First-principles data

Task: estimate the GGA-PBEsol result for hexagonal Ac1 I3 (P63/m).
Answer: volume 40.5 A^3/atom